## Zr5Ti3N8 (P4/mmm), W substituting for Zr (site 1 of 3), 20% W
DFT-r2SCAN results
density of states within about 0.4 eV of the Fermi level: 0.404 states/eV per atom

## Ni₂Si (dinickel silicide) (Pmmn), (010) surface, 9.4 Å thick film
DFT-r2SCAN results
density of states within about 0.2 eV of the Fermi level: 0.609 states/eV per atom

## In₆Zr₅Mg (P-1), Ti substituting for Zr (next to 8 In, 1 Mg and 3 Zr), substituted fraction x = 1/10
DFT-r2SCAN results
density of states within about 0.4 eV of the Fermi level: 0.568 states/eV per atom

## Be2Hf (P6/mmm), (11-20) surface, 5.6 Å film
DFT-HSE06 results
computed band gap: 0.00 eV